{"compound": "MgAl2Se4", "space_group": "I-4, No. 82", "method": "r²SCAN", "remark": "without LO-TO splitting", "highest phonon wavenumber at q = 0 (without LO–TO splitting) [1/cm]": 376}